DFT results

HSE06@PBE predicts that LuF$_3$ [P$\bar{3}$m1, no. 164] (at 4 GPa) has a calculated band gap of 10.1 eV.